DFT results

LiCdMoF6 in P-31c, No. 163 by HSE06 -> computed smallest direct gap 3.40 eV
Ag2CuAsO4 in P1, No. 1 by HSE06 -> computed smallest direct gap 1.69 eV, computed band gap in the presence of spin-orbit coupling 1.08 eV
SrLaTcN4 in P21/m, No. 11 by HSE06 -> computed smallest direct gap 2.87 eV, computed band gap in the presence of spin-orbit coupling 2.85 eV
Na2ErSbS4 in P2/m by HSE06 (remark: 4f levels left out) -> computed smallest direct gap 2.28 eV, computed band gap in the presence of spin-orbit coupling 2.06 eV, computed minimum vertical band gap in the presence of SOC 2.23 eV
RbKV2Cl8 in R-3, No. 148 by HSE06 -> computed smallest direct gap 3.58 eV
CsNpOsO6 in Imma, No. 74 by r²SCAN -> computed smallest direct gap 0.47 eV, computed band gap in the presence of spin-orbit coupling 0.29 eV
Nd2ZnMnO6 in C2/m by HSE06 (remark: 4f levels left out) -> computed smallest direct gap 3.67 eV
CaCeInCl6 in P-31c, No. 163 by HSE06 -> computed smallest direct gap 4.45 eV